Relaxed structures from a DFT study of a neutral Te atom on Ge's site in clean Ge(001)-2×1

They can include metastable forms and reference structures, such as a clean host or a free molecule. Learned potentials proposed many of the starting structures, and made any amorphous part.

A slab (Ge111H16Te), relaxed in r2SCAN+rVV10 with the first 32 atoms held:
128
Lattice="11.3144 0 0 0 11.3144 0 0 0 32.5" pbc="T T F"
H 3.415 0.586 6
H 9.072 0.586 6
H 5.071 2.242 6
H 10.728 2.242 6
H 0.586 3.415 6
H 6.244 3.415 6
H 2.242 5.071 6
H 7.899 5.071 6
H 3.415 6.244 6
H 9.072 6.244 6
H 5.071 7.899 6
H 10.728 7.899 6
H 0.586 9.072 6
H 6.244 9.072 6
H 2.242 10.728 6
H 7.899 10.728 6
Ge 4.243 1.414 7
Ge 9.9 1.414 7
Ge 1.414 4.243 7
Ge 7.072 4.243 7
Ge 4.243 7.072 7
Ge 9.9 7.072 7
Ge 1.414 9.9 7
Ge 7.072 9.9 7
Ge 0 0 8.414
Ge 5.657 0 8.414
Ge 2.829 2.829 8.414
Ge 8.486 2.829 8.414
Ge 0 5.657 8.414
Ge 5.657 5.657 8.414
Ge 2.829 8.486 8.414
Ge 8.486 8.486 8.414
Ge 1.414 1.414 9.818
Ge 7.072 1.414 9.824
Ge 4.243 4.243 9.824
Ge 9.9 4.243 9.818
Ge 1.414 7.072 9.825
Ge 7.072 7.072 9.818
Ge 4.243 9.9 9.818
Ge 9.9 9.9 9.825
Ge 2.828 -0.001 11.226
Ge 8.486 0 11.238
Ge 0 2.829 11.226
Ge 5.657 2.829 11.236
Ge 2.829 5.657 11.238
Ge 8.486 5.658 11.227
Ge 0 8.486 11.239
Ge 5.657 8.486 11.226
Ge 4.237 1.41 12.642
Ge 9.905 1.418 12.644
Ge 1.408 4.239 12.644
Ge 7.076 4.247 12.642
Ge 4.248 7.076 12.644
Ge 9.895 7.068 12.646
Ge 1.419 9.904 12.646
Ge 7.066 9.896 12.644
Ge 0.006 0.006 14.059
Ge 2.821 2.821 14.055
Ge 8.493 2.836 14.055
Ge 5.666 5.664 14.056
Ge 11.308 5.651 14.059
Ge 2.834 8.489 14.058
Ge 8.479 8.483 14.058
Ge 5.648 11.308 14.056
Ge 7.073 1.413 15.446
Ge 4.24 4.245 15.446
Ge 1.414 1.415 15.492
Ge 9.899 4.243 15.492
Ge 1.413 7.072 15.454
Ge 7.074 7.072 15.491
Ge 4.24 9.9 15.49
Ge 9.901 9.9 15.454
Ge 5.657 2.829 16.845
Ge 8.486 0.005 16.856
Ge -0.001 2.829 16.916
Ge 2.828 5.653 16.857
Ge 8.495 5.666 16.916
Ge 0 8.486 16.861
Ge 5.656 8.486 16.909
Ge 2.818 11.306 16.916
Ge 4.264 1.434 18.282
Ge 9.89 1.382 18.305
Ge 7.05 4.224 18.282
Ge 1.423 4.275 18.305
Ge 4.211 7.058 18.294
Ge 9.929 7.096 18.314
Ge 1.385 9.875 18.313
Ge 7.103 9.913 18.293
Ge 5.655 0 19.694
Ge 2.83 2.825 19.693
Ge 8.484 2.833 19.694
Ge 0.038 5.7 19.744
Ge 5.659 5.657 19.695
Ge 2.79 8.447 19.724
Ge 8.524 8.525 19.723
Ge 11.275 11.272 19.743
Ge 7.186 1.3 21.114
Ge 1.399 1.41 21.067
Ge 9.914 4.249 21.069
Ge 4.127 4.358 21.114
Ge 7.076 7.096 21.055
Ge 4.239 9.875 21.055
Ge 1.414 7.089 21.261
Ge 9.9 9.883 21.26
Ge 8.537 5.727 22.42
Ge 5.658 8.486 22.444
Ge 2.777 11.247 22.417
Ge 0 2.829 22.451
Ge 2.822 5.683 22.748
Ge 0 8.486 22.737
Ge 8.492 11.289 22.747
Te 5.657 2.828 22.778
Ge 4.398 7.091 24.046
Ge 6.919 9.88 24.046
Ge 10.031 1.422 24.051
Ge 1.283 4.236 24.052
Ge 9.952 6.915 24.054
Ge 1.363 10.059 24.053
Ge 4.119 1.008 24.177
Ge 7.194 4.652 24.18
Ge 2.042 2.075 24.853
Ge 9.27 3.581 24.851
Ge 7.827 7.791 24.877
Ge 3.489 9.183 24.87
Ge 0.368 0.426 25.674
Ge 10.945 5.23 25.674
Ge 6.068 6.236 25.769
Ge 5.247 10.738 25.765

A slab (Ge111H16Te, net moment 2 μB), relaxed in r2SCAN+rVV10 with the first 32 atoms held:
128
Lattice="11.3144 0 0 0 11.3144 0 0 0 32.5" pbc="T T F"
H 3.415 0.586 6
H 9.072 0.586 6
H 5.071 2.242 6
H 10.728 2.242 6
H 0.586 3.415 6
H 6.244 3.415 6
H 2.242 5.071 6
H 7.899 5.071 6
H 3.415 6.244 6
H 9.072 6.244 6
H 5.071 7.899 6
H 10.728 7.899 6
H 0.586 9.072 6
H 6.244 9.072 6
H 2.242 10.728 6
H 7.899 10.728 6
Ge 4.243 1.414 7
Ge 9.9 1.414 7
Ge 1.414 4.243 7
Ge 7.072 4.243 7
Ge 4.243 7.072 7
Ge 9.9 7.072 7
Ge 1.414 9.9 7
Ge 7.072 9.9 7
Ge 0 0 8.414
Ge 5.657 0 8.414
Ge 2.829 2.829 8.414
Ge 8.486 2.829 8.414
Ge 0 5.657 8.414
Ge 5.657 5.657 8.414
Ge 2.829 8.486 8.414
Ge 8.486 8.486 8.414
Ge 1.414 1.414 9.818
Ge 7.072 1.414 9.824
Ge 4.242 4.243 9.824
Ge 9.9 4.243 9.818
Ge 1.414 7.072 9.825
Ge 7.072 7.072 9.818
Ge 4.243 9.9 9.818
Ge 9.9 9.9 9.825
Ge 2.828 0 11.225
Ge 8.486 0 11.239
Ge 0 2.829 11.225
Ge 5.657 2.829 11.237
Ge 2.829 5.658 11.239
Ge 8.486 5.658 11.225
Ge 0 8.486 11.239
Ge 5.657 8.486 11.225
Ge 4.238 1.409 12.643
Ge 9.906 1.42 12.644
Ge 1.409 4.238 12.644
Ge 7.077 4.248 12.643
Ge 4.248 7.078 12.644
Ge 9.895 7.066 12.646
Ge 1.419 9.906 12.645
Ge 7.066 9.894 12.644
Ge 0.007 0.009 14.059
Ge 2.821 2.82 14.055
Ge 8.493 2.837 14.055
Ge 11.307 5.649 14.059
Ge 5.666 5.666 14.055
Ge 2.836 8.494 14.057
Ge 8.479 8.478 14.057
Ge 5.649 11.306 14.055
Ge 7.073 1.412 15.443
Ge 4.241 4.245 15.443
Ge 1.413 7.073 15.448
Ge 9.901 9.899 15.448
Ge 1.416 1.415 15.494
Ge 9.899 4.243 15.494
Ge 7.074 7.07 15.493
Ge 4.241 9.902 15.493
Ge 5.657 2.829 16.842
Ge 2.83 5.658 16.85
Ge 8.485 0 16.85
Ge 0 2.829 16.917
Ge 8.494 5.664 16.92
Ge 0 8.486 16.853
Ge 5.657 8.486 16.912
Ge 2.821 11.309 16.92
Ge 4.267 1.441 18.287
Ge 9.891 1.372 18.299
Ge 7.048 4.217 18.287
Ge 1.423 4.286 18.299
Ge 4.21 7.057 18.296
Ge 9.928 7.102 18.308
Ge 1.386 9.87 18.308
Ge 7.104 9.915 18.296
Ge 5.654 0 19.698
Ge 2.831 2.842 19.69
Ge 8.483 2.816 19.691
Ge 0.039 5.711 19.738
Ge 5.66 5.657 19.698
Ge 2.788 8.45 19.724
Ge 8.525 8.522 19.725
Ge 11.275 11.26 19.738
Ge 1.406 1.405 21.044
Ge 9.909 4.252 21.045
Ge 7.197 1.281 21.13
Ge 4.118 4.375 21.13
Ge 7.072 7.098 21.056
Ge 4.241 9.873 21.056
Ge 1.412 7.094 21.267
Ge 9.902 9.878 21.267
Ge 0.001 2.828 22.424
Ge 8.545 5.725 22.412
Ge 2.769 11.246 22.411
Ge 5.656 8.486 22.452
Te 5.656 2.827 22.757
Ge 2.834 5.719 22.767
Ge 0 8.486 22.76
Ge 8.48 11.252 22.767
Ge 10.035 1.414 24.019
Ge 1.28 4.243 24.021
Ge 9.897 6.934 24.063
Ge 4.395 7.144 24.064
Ge 6.917 9.828 24.063
Ge 1.418 10.037 24.063
Ge 4.143 0.988 24.197
Ge 7.169 4.668 24.197
Ge 2.065 2.085 24.859
Ge 9.248 3.572 24.856
Ge 7.88 7.845 25.168
Ge 3.432 9.125 25.175
Ge 0.377 0.415 25.625
Ge 10.937 5.24 25.626
Ge 5.995 6.186 25.785
Ge 5.318 10.786 25.785

A slab (Ge111H16Te), relaxed in r2SCAN+rVV10 with the first 32 atoms held:
128
Lattice="11.3144 0 0 0 11.3144 0 0 0 32.5" pbc="T T F"
H 3.415 0.586 6
H 9.072 0.586 6
H 5.071 2.242 6
H 10.728 2.242 6
H 0.586 3.415 6
H 6.244 3.415 6
H 2.242 5.071 6
H 7.899 5.071 6
H 3.415 6.244 6
H 9.072 6.244 6
H 5.071 7.899 6
H 10.728 7.899 6
H 0.586 9.072 6
H 6.244 9.072 6
H 2.242 10.728 6
H 7.899 10.728 6
Ge 4.243 1.414 7
Ge 9.9 1.414 7
Ge 1.414 4.243 7
Ge 7.072 4.243 7
Ge 4.243 7.072 7
Ge 9.9 7.072 7
Ge 1.414 9.9 7
Ge 7.072 9.9 7
Ge 0 0 8.414
Ge 5.657 0 8.414
Ge 2.829 2.829 8.414
Ge 8.486 2.829 8.414
Ge 0 5.657 8.414
Ge 5.657 5.657 8.414
Ge 2.829 8.486 8.414
Ge 8.486 8.486 8.414
Ge 1.414 1.414 9.818
Ge 7.071 1.414 9.824
Ge 4.242 4.243 9.824
Ge 9.9 4.243 9.818
Ge 1.414 7.072 9.825
Ge 7.072 7.071 9.818
Ge 4.243 9.9 9.818
Ge 9.9 9.9 9.825
Ge 2.828 -0.001 11.226
Ge 8.486 0.001 11.238
Ge 0 2.829 11.226
Ge 5.656 2.829 11.237
Ge 2.829 5.657 11.238
Ge 8.487 5.658 11.226
Ge 0 8.486 11.239
Ge 5.658 8.486 11.226
Ge 4.238 1.409 12.643
Ge 9.905 1.42 12.645
Ge 1.41 4.238 12.643
Ge 7.075 4.248 12.642
Ge 4.248 7.077 12.645
Ge 9.896 7.067 12.647
Ge 1.418 9.905 12.646
Ge 7.068 9.895 12.644
Ge 0.004 0.006 14.058
Ge 2.821 2.82 14.056
Ge 8.491 2.838 14.056
Ge 5.666 5.665 14.056
Ge 11.311 5.651 14.058
Ge 2.835 8.493 14.059
Ge 8.48 8.48 14.059
Ge 5.65 11.308 14.056
Ge 7.074 1.412 15.447
Ge 4.243 4.244 15.444
Ge 1.412 1.413 15.492
Ge 9.897 4.247 15.489
Ge 1.415 7.072 15.454
Ge 7.072 7.073 15.493
Ge 4.243 9.901 15.492
Ge 9.901 9.9 15.454
Ge 5.659 2.83 16.845
Ge 8.483 -0.001 16.859
Ge 11.307 2.829 16.908
Ge 2.835 5.656 16.854
Ge 8.497 5.67 16.918
Ge 0.001 8.486 16.86
Ge 5.658 8.488 16.916
Ge 2.822 11.308 16.915
Ge 4.264 1.439 18.284
Ge 9.882 1.385 18.3
Ge 7.051 4.226 18.282
Ge 1.425 4.273 18.286
Ge 4.214 7.059 18.302
Ge 9.928 7.104 18.318
Ge 1.391 9.873 18.309
Ge 7.106 9.909 18.308
Ge 5.658 0.007 19.695
Ge 2.82 2.827 19.689
Ge 8.479 2.837 19.702
Ge 0.044 5.695 19.722
Ge 5.663 5.656 19.698
Ge 2.787 8.445 19.734
Ge 11.276 11.275 19.722
Ge 8.528 8.521 19.752
Ge 7.177 1.31 21.132
Ge 1.389 1.408 21.056
Ge 9.928 4.25 21.056
Ge 4.117 4.36 21.102
Ge 7.086 7.075 21.085
Ge 4.246 9.877 21.054
Ge 1.405 7.073 21.256
Ge 9.918 9.906 21.262
Ge 0.012 2.841 22.443
Ge 8.581 5.713 22.44
Ge 2.783 11.263 22.402
Ge 5.672 8.499 22.451
Ge 2.82 5.679 22.745
Ge 0.01 8.491 22.731
Ge 8.527 0.016 22.755
Te 5.653 2.856 22.78
Ge 1.398 4.11 24.027
Ge 1.595 9.845 24.048
Ge 7.091 9.778 24.044
Ge 9.935 1.593 24.065
Ge 9.775 7.12 24.059
Ge 4.286 7.205 24.055
Ge 3.875 1.275 24.152
Ge 7.532 4.351 24.217
Ge 0.73 0.672 24.82
Ge 6.459 6.445 24.848
Ge 4.938 10.527 24.868
Ge 10.668 5.029 24.966
Ge 2.287 2.431 25.716
Ge 8.094 8.138 25.662
Ge 3.272 8.856 25.68
Ge 9.116 3.253 25.823

A slab (Ge111H16Te, net moment 1 μB), relaxed in r2SCAN+rVV10 with the first 32 atoms held:
128
Lattice="11.3144 0 0 0 11.3144 0 0 0 32.5" pbc="T T F"
H 3.415 0.586 6
H 9.072 0.586 6
H 5.071 2.242 6
H 10.728 2.242 6
H 0.586 3.415 6
H 6.244 3.415 6
H 2.242 5.071 6
H 7.899 5.071 6
H 3.415 6.244 6
H 9.072 6.244 6
H 5.071 7.899 6
H 10.728 7.899 6
H 0.586 9.072 6
H 6.244 9.072 6
H 2.242 10.728 6
H 7.899 10.728 6
Ge 4.243 1.414 7
Ge 9.9 1.414 7
Ge 1.414 4.243 7
Ge 7.072 4.243 7
Ge 4.243 7.072 7
Ge 9.9 7.072 7
Ge 1.414 9.9 7
Ge 7.072 9.9 7
Ge 0 0 8.414
Ge 5.657 0 8.414
Ge 2.829 2.829 8.414
Ge 8.486 2.829 8.414
Ge 0 5.657 8.414
Ge 5.657 5.657 8.414
Ge 2.829 8.486 8.414
Ge 8.486 8.486 8.414
Ge 1.414 1.414 9.818
Ge 7.072 1.414 9.824
Ge 4.242 4.244 9.824
Ge 9.9 4.243 9.818
Ge 1.414 7.071 9.825
Ge 7.071 7.071 9.818
Ge 4.243 9.9 9.818
Ge 9.9 9.9 9.825
Ge 2.828 -0.001 11.226
Ge 8.486 0 11.239
Ge -0.001 2.829 11.225
Ge 5.657 2.828 11.237
Ge 2.828 5.657 11.239
Ge 8.486 5.657 11.226
Ge 0 8.485 11.238
Ge 5.657 8.486 11.226
Ge 4.238 1.409 12.643
Ge 9.905 1.42 12.644
Ge 1.408 4.238 12.645
Ge 7.077 4.247 12.643
Ge 4.247 7.077 12.645
Ge 9.895 7.067 12.645
Ge 1.419 9.905 12.645
Ge 7.066 9.894 12.645
Ge 0.005 0.006 14.056
Ge 2.82 2.82 14.055
Ge 8.492 2.836 14.057
Ge 5.666 5.664 14.054
Ge 11.306 5.65 14.058
Ge 2.835 8.493 14.059
Ge 8.478 8.478 14.058
Ge 5.649 11.307 14.055
Ge 7.072 1.411 15.448
Ge 4.241 4.244 15.443
Ge 1.414 1.411 15.491
Ge 9.897 4.245 15.493
Ge 1.412 7.073 15.45
Ge 7.072 7.069 15.492
Ge 4.243 9.902 15.494
Ge 9.901 9.899 15.451
Ge 5.656 2.829 16.845
Ge 2.831 5.657 16.849
Ge 11.312 2.828 16.909
Ge 8.491 5.665 16.921
Ge 5.657 8.485 16.914
Ge 11.313 8.485 16.857
Ge 2.821 11.307 16.919
Ge 8.484 11.312 16.855
Ge 4.264 1.44 18.289
Ge 9.885 1.381 18.296
Ge 7.044 4.221 18.289
Ge 1.428 4.276 18.289
Ge 4.205 7.062 18.299
Ge 9.926 7.101 18.312
Ge 1.389 9.87 18.31
Ge 7.109 9.904 18.303
Ge 2.822 2.83 19.698
Ge 8.482 2.829 19.698
Ge 0.037 5.692 19.719
Ge 5.649 5.659 19.696
Ge 2.781 8.444 19.738
Ge 8.526 8.515 19.747
Ge 5.657 11.31 19.691
Ge 11.279 11.273 19.721
Ge 7.192 1.287 21.124
Ge 1.38 1.417 21.057
Ge 9.922 4.248 21.053
Ge 4.105 4.377 21.127
Ge 7.082 7.066 21.074
Ge 4.24 9.878 21.061
Ge 1.396 7.069 21.259
Ge 9.922 9.895 21.256
Ge 0.005 2.845 22.447
Ge 8.564 5.704 22.427
Ge 2.785 11.283 22.404
Ge 5.665 8.484 22.451
Ge 11.31 8.478 22.74
Ge 8.538 11.312 22.748
Te 5.672 2.851 22.756
Ge 2.781 5.668 22.772
Ge 7.108 9.752 24.03
Ge 1.56 9.883 24.046
Ge 9.894 1.614 24.051
Ge 1.34 4.115 24.055
Ge 9.787 7.054 24.066
Ge 4.243 7.221 24.051
Ge 3.905 1.293 24.161
Ge 7.492 4.368 24.22
Ge 0.693 0.704 24.832
Ge 6.399 6.442 24.862
Ge 4.973 10.544 24.853
Ge 10.709 5.073 25.214
Ge 8.102 8.096 25.637
Ge 2.299 2.454 25.704
Ge 3.256 8.9 25.661
Ge 9.019 3.208 25.815

A slab (Ge111H16Te), relaxed in r2SCAN+rVV10 with the first 32 atoms held:
128
Lattice="11.3144 0 0 0 11.3144 0 0 0 32.5" pbc="T T F"
H 3.415 0.586 6
H 9.072 0.586 6
H 5.071 2.242 6
H 10.728 2.242 6
H 0.586 3.415 6
H 6.244 3.415 6
H 2.242 5.071 6
H 7.899 5.071 6
H 3.415 6.244 6
H 9.072 6.244 6
H 5.071 7.899 6
H 10.728 7.899 6
H 0.586 9.072 6
H 6.244 9.072 6
H 2.242 10.728 6
H 7.899 10.728 6
Ge 4.243 1.414 7
Ge 9.9 1.414 7
Ge 1.414 4.243 7
Ge 7.072 4.243 7
Ge 4.243 7.072 7
Ge 9.9 7.072 7
Ge 1.414 9.9 7
Ge 7.072 9.9 7
Ge 0 0 8.414
Ge 5.657 0 8.414
Ge 2.829 2.829 8.414
Ge 8.486 2.829 8.414
Ge 0 5.657 8.414
Ge 5.657 5.657 8.414
Ge 2.829 8.486 8.414
Ge 8.486 8.486 8.414
Ge 1.414 1.414 9.818
Ge 7.071 1.414 9.825
Ge 4.243 4.243 9.825
Ge 9.901 4.242 9.817
Ge 1.414 7.071 9.825
Ge 7.07 7.072 9.817
Ge 4.243 9.9 9.818
Ge 9.9 9.9 9.825
Ge 2.829 0 11.225
Ge 8.486 0 11.239
Ge 0 2.828 11.227
Ge 5.657 2.829 11.239
Ge 2.829 5.657 11.24
Ge 8.486 5.657 11.221
Ge 0 8.486 11.239
Ge 5.657 8.486 11.227
Ge 4.236 1.408 12.644
Ge 9.906 1.418 12.646
Ge 1.41 4.237 12.646
Ge 7.08 4.249 12.641
Ge 4.247 7.078 12.646
Ge 9.892 7.066 12.641
Ge 1.421 9.906 12.644
Ge 7.065 9.896 12.646
Ge 0.009 0.006 14.058
Ge 2.82 2.818 14.06
Ge 8.494 2.837 14.057
Ge 11.303 5.65 14.052
Ge 5.669 5.665 14.052
Ge 2.837 8.497 14.06
Ge 8.477 8.477 14.057
Ge 5.648 11.308 14.059
Ge 7.07 1.417 15.447
Ge 4.25 4.24 15.44
Ge 1.407 7.074 15.441
Ge 9.902 9.897 15.447
Ge 1.414 1.41 15.5
Ge 9.904 4.241 15.495
Ge 7.068 7.074 15.495
Ge 4.243 9.904 15.5
Ge 8.485 0 16.845
Ge 2.829 5.657 16.827
Ge 2.828 0 16.929
Ge 0.001 2.827 16.924
Ge 5.654 2.826 16.857
Ge 8.486 5.657 16.914
Ge 0.003 8.489 16.857
Ge 5.656 8.488 16.924
Ge 4.266 1.441 18.313
Ge 9.877 1.379 18.302
Ge 7.048 4.223 18.297
Ge 1.468 4.258 18.286
Ge 4.189 7.056 18.287
Ge 9.923 7.092 18.298
Ge 1.391 9.874 18.314
Ge 7.094 9.935 18.303
Ge 5.685 0.032 19.73
Ge 8.414 2.759 19.713
Ge 2.876 2.872 19.737
Ge 5.578 5.605 19.684
Ge 0.08 5.71 19.683
Ge 2.781 8.443 19.738
Ge 8.555 8.555 19.714
Ge 11.286 11.282 19.73
Ge 10.045 4.113 20.918
Ge 6.926 7.201 20.922
Ge 1.424 1.418 21.044
Ge 4.235 9.895 21.045
Ge 7.057 1.397 21.274
Ge 4.243 4.259 21.269
Ge 1.414 7.055 21.269
Ge 9.914 9.917 21.274
Ge 2.829 -0.001 22.427
Te 8.489 5.658 22.422
Ge 0.037 2.802 22.49
Ge 5.62 8.513 22.493
Ge 8.485 -0.001 22.728
Ge 5.646 2.828 22.722
Ge 2.83 5.659 22.74
Ge 0.011 8.487 22.72
Ge 4.077 1.433 24.035
Ge 1.581 9.879 24.035
Ge 9.874 1.557 24.063
Ge 1.416 4.112 24.059
Ge 4.245 7.202 24.063
Ge 7.098 9.756 24.066
Ge 7.122 4.167 24.257
Ge 9.846 7.159 24.258
Ge 0.71 0.698 24.799
Ge 4.947 10.615 24.802
Ge 10.661 4.971 25.015
Ge 6.296 6.334 25.059
Ge 2.375 2.382 25.628
Ge 3.281 8.929 25.628
Ge 8.959 3.238 25.71
Ge 8.012 8.078 25.716

A slab (Ge111H16Te, net moment 1 μB), relaxed in r2SCAN+rVV10 with the first 32 atoms held:
128
Lattice="11.3144 0 0 0 11.3144 0 0 0 32.5" pbc="T T F"
H 3.415 0.586 6
H 9.072 0.586 6
H 5.071 2.242 6
H 10.728 2.242 6
H 0.586 3.415 6
H 6.244 3.415 6
H 2.242 5.071 6
H 7.899 5.071 6
H 3.415 6.244 6
H 9.072 6.244 6
H 5.071 7.899 6
H 10.728 7.899 6
H 0.586 9.072 6
H 6.244 9.072 6
H 2.242 10.728 6
H 7.899 10.728 6
Ge 4.243 1.414 7
Ge 9.9 1.414 7
Ge 1.414 4.243 7
Ge 7.072 4.243 7
Ge 4.243 7.072 7
Ge 9.9 7.072 7
Ge 1.414 9.9 7
Ge 7.072 9.9 7
Ge 0 0 8.414
Ge 5.657 0 8.414
Ge 2.829 2.829 8.414
Ge 8.486 2.829 8.414
Ge 0 5.657 8.414
Ge 5.657 5.657 8.414
Ge 2.829 8.486 8.414
Ge 8.486 8.486 8.414
Ge 1.414 1.414 9.817
Ge 7.072 1.414 9.825
Ge 4.243 4.243 9.825
Ge 9.901 4.242 9.817
Ge 1.414 7.071 9.825
Ge 7.07 7.072 9.817
Ge 4.243 9.9 9.818
Ge 9.9 9.9 9.825
Ge 2.829 0 11.224
Ge 8.486 0 11.239
Ge 0.001 2.828 11.226
Ge 5.657 2.829 11.239
Ge 2.829 5.657 11.24
Ge 8.486 5.658 11.221
Ge 0 8.486 11.239
Ge 5.657 8.486 11.226
Ge 4.237 1.408 12.644
Ge 9.907 1.419 12.646
Ge 1.41 4.237 12.646
Ge 7.08 4.25 12.642
Ge 4.248 7.078 12.646
Ge 9.892 7.066 12.642
Ge 1.421 9.907 12.644
Ge 7.066 9.896 12.646
Ge 0.01 0.006 14.059
Ge 2.82 2.818 14.059
Ge 8.496 2.84 14.055
Ge 5.668 5.665 14.055
Ge 11.305 5.651 14.053
Ge 2.838 8.498 14.059
Ge 8.477 8.477 14.057
Ge 5.649 11.309 14.058
Ge 7.072 1.42 15.443
Ge 4.248 4.24 15.441
Ge 1.408 7.076 15.441
Ge 9.902 9.896 15.447
Ge 1.415 1.41 15.5
Ge 9.905 4.242 15.494
Ge 7.068 7.074 15.497
Ge 4.244 9.905 15.498
Ge 8.487 0.003 16.84
Ge 2.829 5.659 16.829
Ge 2.831 0.001 16.929
Ge 0.003 2.828 16.923
Ge 5.655 2.826 16.853
Ge 8.488 5.658 16.913
Ge 0.005 8.491 16.857
Ge 5.656 8.49 16.924
Ge 4.27 1.442 18.312
Ge 9.88 1.378 18.299
Ge 7.048 4.222 18.292
Ge 1.467 4.26 18.289
Ge 4.192 7.055 18.288
Ge 9.925 7.094 18.297
Ge 1.394 9.876 18.314
Ge 7.094 9.942 18.297
Ge 5.687 0.036 19.729
Ge 8.413 2.756 19.706
Ge 2.882 2.874 19.736
Ge 5.583 5.605 19.684
Ge 0.082 5.714 19.687
Ge 2.787 8.446 19.738
Ge 8.555 8.562 19.705
Ge 11.29 11.286 19.73
Ge 10.041 4.11 20.911
Ge 6.924 7.217 20.912
Ge 1.437 1.415 21.046
Ge 4.244 9.894 21.046
Ge 7.059 1.398 21.271
Ge 4.25 4.258 21.27
Ge 1.42 7.056 21.269
Ge 9.914 9.92 21.266
Ge 2.837 -0.001 22.433
Te 8.502 5.677 22.395
Ge 0.04 2.799 22.482
Ge 5.616 8.509 22.49
Ge 5.656 2.83 22.725
Ge 2.848 5.672 22.738
Ge 0.016 8.494 22.712
Ge 8.481 11.306 22.722
Ge 4.091 1.425 24.041
Ge 9.883 1.544 24.047
Ge 1.438 4.11 24.048
Ge 1.591 9.87 24.037
Ge 4.279 7.196 24.065
Ge 7.107 9.737 24.06
Ge 7.117 4.207 24.235
Ge 9.826 7.196 24.245
Ge 0.714 0.684 24.785
Ge 10.618 4.943 24.843
Ge 4.953 10.596 24.794
Ge 6.243 6.279 25.225
Ge 2.373 2.371 25.628
Ge 3.29 8.912 25.629
Ge 8.96 3.253 25.666
Ge 8.012 8.082 25.736

A slab (Ge111H16Te), relaxed in r2SCAN+rVV10 with the first 32 atoms held:
128
Lattice="11.3144 0 0 0 11.3144 0 0 0 32.5" pbc="T T F"
H 3.415 0.586 6
H 9.072 0.586 6
H 5.071 2.242 6
H 10.728 2.242 6
H 0.586 3.415 6
H 6.244 3.415 6
H 2.242 5.071 6
H 7.899 5.071 6
H 3.415 6.244 6
H 9.072 6.244 6
H 5.071 7.899 6
H 10.728 7.899 6
H 0.586 9.072 6
H 6.244 9.072 6
H 2.242 10.728 6
H 7.899 10.728 6
Ge 4.243 1.414 7
Ge 9.9 1.414 7
Ge 1.414 4.243 7
Ge 7.072 4.243 7
Ge 4.243 7.072 7
Ge 9.9 7.072 7
Ge 1.414 9.9 7
Ge 7.072 9.9 7
Ge 0 0 8.414
Ge 5.657 0 8.414
Ge 2.829 2.829 8.414
Ge 8.486 2.829 8.414
Ge 0 5.657 8.414
Ge 5.657 5.657 8.414
Ge 2.829 8.486 8.414
Ge 8.486 8.486 8.414
Ge 1.414 1.414 9.818
Ge 7.072 1.414 9.825
Ge 4.243 4.243 9.825
Ge 9.901 4.242 9.817
Ge 1.414 7.072 9.825
Ge 7.071 7.073 9.817
Ge 4.243 9.9 9.818
Ge 9.9 9.9 9.825
Ge 2.829 0 11.225
Ge 8.486 0 11.24
Ge 0.001 2.828 11.227
Ge 5.657 2.828 11.239
Ge 2.829 5.657 11.239
Ge 8.486 5.657 11.221
Ge 0 8.486 11.239
Ge 5.657 8.486 11.227
Ge 4.237 1.408 12.644
Ge 9.906 1.419 12.646
Ge 1.41 4.237 12.646
Ge 7.077 4.251 12.641
Ge 4.247 7.078 12.646
Ge 9.894 7.063 12.641
Ge 1.42 9.907 12.644
Ge 7.065 9.895 12.646
Ge 0.011 0.009 14.06
Ge 2.822 2.819 14.059
Ge 8.493 2.84 14.052
Ge 11.306 5.649 14.057
Ge 5.666 5.666 14.057
Ge 2.835 8.495 14.059
Ge 8.478 8.474 14.052
Ge 5.646 11.306 14.06
Ge 7.069 1.422 15.441
Ge 4.246 4.241 15.448
Ge 1.411 7.073 15.447
Ge 9.903 9.893 15.44
Ge 1.418 1.414 15.5
Ge 9.902 4.239 15.495
Ge 7.069 7.075 15.495
Ge 4.239 9.9 15.5
Ge 8.486 0 16.827
Ge 2.829 5.657 16.845
Ge 2.828 0 16.929
Ge 0.002 2.827 16.924
Ge 5.654 2.826 16.857
Ge 8.486 5.657 16.914
Ge 0.003 8.489 16.857
Ge 5.655 8.487 16.924
Ge 4.269 1.437 18.314
Ge 9.885 1.36 18.286
Ge 7.051 4.22 18.298
Ge 1.45 4.266 18.302
Ge 4.208 7.049 18.303
Ge 9.92 7.095 18.297
Ge 1.387 9.877 18.313
Ge 7.087 9.953 18.287
Ge 5.7 0.047 19.738
Ge 8.433 2.748 19.683
Ge 2.861 2.857 19.729
Ge 5.588 5.588 19.714
Ge 0.07 5.729 19.713
Ge 2.796 8.458 19.73
Ge 8.538 8.565 19.684
Ge 11.271 11.266 19.737
Ge 10.03 4.098 20.918
Ge 6.941 7.216 20.922
Ge 1.41 1.404 21.044
Ge 4.249 9.908 21.045
Ge 7.087 1.414 21.269
Ge 4.225 4.229 21.274
Ge 1.431 7.086 21.274
Ge 9.884 9.899 21.269
Ge 2.829 -0.001 22.427
Te 8.484 5.653 22.422
Ge 0.027 2.791 22.489
Ge 5.63 8.522 22.494
Ge 5.655 2.817 22.72
Ge 2.829 5.658 22.728
Ge 0 8.496 22.722
Ge 8.483 11.312 22.74
Ge 4.264 1.247 24.035
Ge 1.396 10.065 24.035
Ge 10.031 1.412 24.058
Ge 1.272 4.268 24.062
Ge 4.387 7.044 24.067
Ge 6.941 9.896 24.064
Ge 6.982 4.298 24.259
Ge 9.975 7.022 24.257
Ge 2.131 2.118 24.798
Ge 3.528 9.195 24.804
Ge 9.174 3.484 25.008
Ge 7.811 7.849 25.066
Ge 0.446 0.453 25.628
Ge 5.214 10.862 25.629
Ge 10.904 5.183 25.708
Ge 6.065 6.131 25.718
